Simulation summary

compound & space group & case & functional & remark & CBM effective mass [m0] & expt. \\
\hline
rhombohedral LaAlO$_3$ & - & - & LDA & - & 0.72 & - \\
CsCu$_3$S$_2$ & P$\bar{3}$m1, No. 164 & - & GGA-PBE & - & 0.48 & - \\
Ge2OF5 & C2/m & - & GGA-PBEsol & - & 0.56 & - \\
Rb2NaYF6 & Fm-3m & on the lattice of Cs2NaYF6 & revPBE & - & 0.55 & - \\
Ti$_2$N$_2$O & Cmc2$_1$, No. 36 & - & r²SCAN & - & 0.93 & - \\
Al$_4$P$_3$Sb & Cm, No. 8 & - & LAK & doubtful & 0.36 & - \\
NaAgTa$_2$O$_6$ & R3, No. 146 & external pressure of 2 GPa & GGA-PBEsol & - & 0.46 & - \\
HfTiSi$_2$N$_4$O$_2$ & P1, No. 1 & - & GGA-PBE & - & 1.86 & - \\
HfWO$_5$ & C2, No. 5 & +1.2% (100) biaxial strain & SCAN & - & 2.21 & - \\
Ca2OI2 & Cmmm & - & GGA-PBEsol & - & 0.61 & - \\
Al$_2$AsSb & P$\bar{4}$m2, No. 115 & - & rSCAN & - & 0.18 & - \\
La$_2$GaAlO$_6$ & C2/m, No. 12 & +1% (001) biaxial strain & LDA & - & 0.67 & - \\
In3Ga5N8 & Pm & - & GGA-PBEsol & - & 0.10 & - \\
GeZrO$_3$ & I4/m, No. 87 & external pressure of 0.5 GPa & rev-vdW-DF2 & - & 0.45 & - \\
Sc$_3$InAlN$_5$ & R3m, No. 160 & +2% uniaxial strain parallel to [1$\bar{1}$00] & GGA-PBE & doubtful & 0.47 & - \\
Ga4Al2P3Sb3 & P-4m2 & on the lattice of Ga4Al2P3As3 & LDA & doubtful & 0.18 & - \\
WMoS$_2$Se$_2$ & P$\bar{6}$m2, No. 187 & - & PBE+D3(BJ) & - & 0.50 & - \\
Cd4SeTe3 & P-4m2 & - & GGA-PBEsol & - & 0.05 & - \\
NaAuC$_2$N$_2$ & R$\bar{3}$, No. 148 & external pressure of 2.5 GPa & optB88-vdW & - & 0.15 & - \\
BiAlO3 & R3m & +1.5% biaxial strain in the (0001) plane, other dimensions held & GGA-PBEsol & - & 0.32 & - \\
ScAlO$_3$ & R3, No. 146 & -1% (0001) biaxial strain & LDA & doubtful: the k-points may have missed a band edge, or a crossing of bands & 2.56 & - \\
InGa$_5$Al$_2$Se$_8$ & P3m1, No. 156 & - & PBE+D3(BJ) & - & 0.13 & - \\
4H-SiC & P63mc & +2% uniaxial strain along [0001] & GGA-PBE & - & 0.35 & unstrained SiC (4H, P63mc): electron mass = 0.4 m_e (per valley with 3 valleys, used for Richardson constant on (0001)) \\
Hf$_3$Si$_3$N$_8$ & Pm, No. 6 & - & GGA-PBE & - & 0.53 & - \\
PbGa$_2$O$_4$ & Cc, No. 9 & +1.5% (001) biaxial strain & GLLB-SC & doubtful & 0.85 & - \\
BeLu2P2S & P-6m2 & - & r²SCAN & - & 0.57 & - \\
lanarkite (Pb$_2$SO$_5$) & - & - & r²SCAN & - & 0.59 & - \\
rhombohedral Al$_4$C$_3$ & - & +1.6% (0001) biaxial strain & GLLB-SC & doubtful & 0.38 & - \\
ScInNb$_2$O$_8$ & P2, No. 3 & under +3% shear between [001] and [010] & GGA-PBEsol & - & 1.83 & - \\
Sn$_2$Zr$_2$SSe$_7$ & P3m1, No. 156 & - & GGA-PBEsol & doubtful: the gap is so narrow that the bands may be inverted & 0.40 & - \\
Mg$_4$TiN$_4$ & P$\bar{4}$3m, No. 215 & - & GGA-PBE & - & 2.80 & - \\
Hf$_2$SnO$_6$ & Immm, No. 71 & - & r²SCAN & doubtful & 0.72 & - \\